1. rhombohedral Cs₃VF₆ in No. 166: r2SCAN+U atomic volume 22.0 Å³ per atom